DFT results

Calculations on Sn4Li3Se8 in R-3m with r²SCAN+rVV10 yield a ρ of 5.41 g cm⁻³, an energy relative to competing phases of 32 meV/atom, a cohesive energy of the solid of 3.41 eV/atom and a DOS(E_F) of 0.29 per eV per atom. With r²SCAN+rVV10, we obtain for CdHg2Se3 in Imm2 a heat of formation of -0.39 eV/atom. With phonons at Γ and the response to a field (r²SCAN), we obtain for Ga2SiS in I-42d (temperature: 900, bands: hse06, carriers: holes, doping: 19) a static relative permittivity supplied to AMSET of 13.9 and an effective energy of the polar optical phonons of 36 meV. Calculations on ruthenium tetraphosphide in C2221 with r²SCAN yield a max. principal κ_L (300 K, BTE, r2SCAN) of 31.70 W/(m·K). With r²SCAN, for the best-conducting or the mean polarisation, we obtain for In2Sc2S in R-3m a lowest plasmon resonance energy (max-conductivity or avg. polarization) of 12.51 eV. With r²SCAN, we obtain for ThB2O5 in C2/c a net spin moment of 0.00 μB/atom. Calculations on InCuGeSe4 in I-4 with HSE06 yield a calculated E_g^dir of 1.73 eV. Calculations on a (102)-oriented surface of CsSbS2 in P21/c with r²SCAN+rVV10 yield a surface energy per unit area of 0.28 J/m2. Calculations on lithium zinc antimonide in P63mc with HSE06+D3 yield a calculated bandgap of 0.86 eV. Calculations on Li2ZnGeO4 in Pc with HSE06 yield a calculated E_g^dir of 5.09 eV and a calculated fundamental gap including spin–orbit effects of 5.09 eV. With HSE06, we obtain for Ca6TeS5 in C2/m a heat of formation of -2.21 eV/atom. With r²SCAN, we obtain for lithium iron arsenide in P4/nmm a net spin moment of 0.00 μB/atom. Calculations on Ag2CdSiTeSe3 in Cm with HSE06 yield a volume per atom of 27.3 Å³ per atom. Calculations on Sn3SrS4 in R3m with r²SCAN yield a volume per atom of 27.5 Å³ per atom. Calculations on Zr3Te in I-4 with r²SCAN yield a heat of formation of -0.58 eV/atom. With phonons at Γ and the response to a field (r²SCAN), we obtain for AlGaAg2Se2S2 in C2 a static relative permittivity supplied to AMSET of 9.0 and an effective energy of the polar optical phonons of 28 meV. Calculations on Ti3N2 in Immm with r²SCAN+DMFT at 600 K with no U on the anions yield a DMFT optical conductivity integrated up to 0.5 eV, normalized to the band-structure value of 93 %, a daylight transmittance of a 10 nm film of the metal from dynamical mean-field theory of 24 %, a share of incident solar energy absorbed by a flat surface in DMFT of 41.4 %, an α_DMFT(λ = 5000 nm) of 35.8 per μm, a DMFT-calculated reflectivity R at λ = 5000 nm of 90 % and a calculated paramagnetic-state gap in the dynamical mean-field theory calculation of optical properties of 0.0 eV. With r²SCAN, we obtain for HfTlTe2 in R-3m a heat of formation of -0.68 eV/atom. With r²SCAN+rVV10, with independent particles, we obtain for Ni13Tb3B2 in P6/mmm a k (film, λ = 365 nm) of 2.66 and a film n at 365 nm of 1.80. Calculations on In3MgSc4 in I4/mmm (no spin) with r²SCAN+rVV10 yield a volume per atom of 22.1 Å³ per atom. Calculations on BaIrIn4 in Pmma with r²SCAN yield an intermediate-to-maximum principal plasma frequency ratio of 0.78, a flat-surface solar absorptance of 43 %, a visible light transmittance of a film 10 nm thick of 19 %, a plasmonic FOM (−Re ε/Im ε) at 633 nm of 0.12, a reflectance at 633 nm of 61 % and an absolute reflectance anisotropy between polarizations at 633 nm of 13 points. With ensemble Monte Carlo (on r²SCAN's valleys corrected by HSE06), we obtain for Cs2SiP2 in Ibam (remark: with couplings borrowed from higher states) an electron mobility parallel to the electric field (Monte Carlo) of 46 cm²/Vs, an average energy per electron in an electric field of 100 kV/cm of 0.058 eV, a transient electron drift velocity averaged over the initial 50 nm at 100 kV/cm of 0.37 10⁷ cm/s and an electron drift velocity at 100 kV/cm of 0.38 10⁷ cm/s. With r²SCAN+rVV10, we obtain for Na2SiS3 in Cc a volume per atom of 21.8 Å³ per atom. Calculations on Ru2GeP in P21/m with r²SCAN yield a net spin moment of 0.00 μB/atom. With PBEsol, from the optical spectrum, we obtain for Fe2P-type Pd2Ge (wavelength: 555, thickness: 200) a free-carrier plasma frequency ω_p of 4.76 eV. Calculations on SmAlO3 in Pnma with DD-RSH-CAM (remark: 4f levels left out) yield a calculated bandgap of 7.46 eV. Calculations on Ta2ZrC3 in P-3m1 with r²SCAN, for the best-conducting or the mean polarisation (remark: above a zero of ε1 at 2.26 eV that is too damped to count) yield a lowest plasmon resonance energy (max-conductivity or avg. polarization) of 22.39 eV. Calculations on Ti4Fe3CaO12 in Im-3 with PBEsol+DMFT at 600 K with no U on the anions, paramagnetic, at long wavelengths yield a long-wavelength refractive index from DMFT of 2.801. Calculations on Cd6Nd in I4/mmm with r²SCAN yield a volume per atom of 22.8 Å³ per atom. Calculations on MoScO4 in Pbcn with r²SCAN, with HSE06's ε∞ yield a maximum zone-center phonon frequency with LO-TO splitting of 807 cm^-1. Calculations on Mg3SeS2 in Cc with AMSET without the carriers' screening of phonons (r²SCAN's bands fitted to HSE06's, with spin-orbit coupling) yield a hole mobility at 900 K (AMSET) of 1 cm²/Vs, a maximum p-type power factor at 900 K from AMSET of 3.3 μW/(cm K²), a S (AMSET, p = 10¹⁹ cm⁻³, T = 900 K) of 585 μV K⁻¹, a p-type zT_max at 900 K for an assumed κ_lat of 0.27, an AMSET hole mobility along the second-best axis at 900 K of 1 cm²/Vs and an inverse hole lifetime due to polar phonons in the impurity-free crystal at 900 K of 658.9 per ps. Calculations on a (331)-oriented surface of L21 AlMnNi2 with r²SCAN yield an E_vac − E_F of 4.39 eV.